Simulation summary

Cu2 O3 Si1 [No. 44]
functional: r2SCAN
average Bader volume per Cu atom: 12.2 Å³
average Bader volume per Si atom: 2.9 Å³
average Bader volume per O atom: 13.1 Å³

Nb6W5Mn [Immm]
functional: r2SCAN
g(E$_{F}$): 0.57 per eV per atom

Au2 Mg2 Sr1 [No. 123]
functional: r2SCAN
mean atoms-in-molecules (AIM) charge on Sr: 1.42 e
mean atoms-in-molecules (AIM) charge on Mg: 1.31 e
mean atoms-in-molecules (AIM) charge on Au: -2.02 e

Cl5 P1 Pu4 [No. 12]
functional: r²SCAN+rVV10
effective mass of electrons: 8.00 m_0